DFT results

## Sc$_{2}$AgIn$_{5}$ (Pbam)
r2SCAN results
real part of the dielectric constant at a wavelength of 633 nm: -14
imaginary part of the dielectric function at 633 nm: 31

## V7Mo (R-3m)
r2SCAN results
net magnetization: 0.0 Bohr magnetons per atom

## PdAg$_{4}$Au$_{2}$ (Cmmm)
r2SCAN results
remark: elastically unstable
elastic constant C$_{11}$: 177 GPa
elastic constant C$_{12}$: 89.1 GPa
elastic constant C$_{13}$: 97.2 GPa
elastic constant C$_{22}$: 158 GPa
elastic constant C$_{23}$: 100 GPa
elastic constant C$_{33}$: 115 GPa

## FrRbSeO$_{3}$ (P$\bar{3}$m1)
r²SCAN shifted to the HSE06 gap results
lowest photon energy with direct absorption coefficient α$_{dir}$ ≥ 1 μm⁻¹: 5.70 eV
calculated E$_{onset}$ − E$_{g}$: 0.19 eV
lowest photon energy with direct absorption coefficient α$_{dir}$ ≥ 10 μm⁻¹: 5.72 eV
direct absorption coefficient at 589 nm: 0.00 per μm
ideal solar cell efficiency η (thickness L = 0.5 μm, direct absorption): 0.0 %

## CaBi$_{4}$Si$_{3}$O$_{13}$ (P6$_{3}$)
r2SCAN results
mean Bader charge on calcium atoms: 1.65 e
mean Bader charge on bismuth atoms: 2.04 e
mean Bader charge on silicon atoms: 3.30 e
mean Bader charge on oxygen atoms: -1.51 e

## La$_{3}$PtAg$_{2}$In$_{3}$ (P$\bar{6}$2m)
r2SCAN results
elastic shear modulus: 27.5 GPa
Young's modulus (Y): 73.0 GPa
lateral contraction ratio ν: 0.33
density ρ: 8.54 g/cm³
B: 69.7 GPa
universal anisotropy: 0.34

## C12H12CuN2O2S (P-1)
r²SCAN+rVV10 shifted to the HSE06 gap results
RI (long-wavelength limit): 1.81
ε$_{∞}$: 3.29
n at 589 nm: 1.87
birefringence in the long-wavelength limit: 0.133
optical birefringence at 589 nm: 0.150
ν$_{d}$: 17

## La$_{2}$Au$_{4}$AlSi$_{3}$ (P$\bar{4}$m2)
r2SCAN results
imaginary part of the interband dielectric function at 3 eV: 13
imaginary part of the interband dielectric function at 5 eV: 7.8

## Ca3Ir3Ge8 (C2/m)
r2SCAN results
atomic volume: 18 Å^3/atom

## Sc$_{4}$ZrP$_{5}$ (Immm)
r2SCAN results
colour parameter L*: 70
redness (a*): -2
CIELAB b*: 0.00
CIELAB chroma C*: 2

## Na$_{3}$WO$_{4}$Cl (P4/nmm)
r2SCAN results
valence-band separation E$_{v1}$ − E$_{v2}$: 0.00 eV

## C2H18CoN2O12S2 (P-1)
r²SCAN+U+rVV10 results
mean Bader charge on nitrogen atoms: -1.17 e
mean Bader charge on hydrogen atoms: 0.47 e
mean Bader charge on cobalt atoms: 1.52 e
mean Bader charge on carbon atoms: 0.31 e
mean Bader charge on sulfur atoms: 4.07 e
mean Bader charge on oxygen atoms: -1.37 e

## LaIr$_{3}$Si$_{2}$ (P6/mmm)
r2SCAN results
average interband ε₂ between 800 and 2500 nm: 17

## PdGeTeS2 (C2/m)
r²SCAN+rVV10 results
first-order pressure coefficient of the electronic gap: -103 meV/GPa
calculated hydrostatic deformation potential of the gap (dE_g/dlnV): 2.36 eV
calculated change in the smallest direct energy gap per unit volumetric strain: 2.36 eV
B: 23.0 GPa

## CaRuAsF (P4/nmm)
r2SCAN results
real part of the dielectric constant at a wavelength of 633 nm: 16
imaginary part of the dielectric function at 633 nm: 12

## Pd$_{4}$Si (Fdd2)
r2SCAN results
real part of the dielectric constant at a wavelength of 633 nm: -5.2
imaginary part of the dielectric function at 633 nm: 19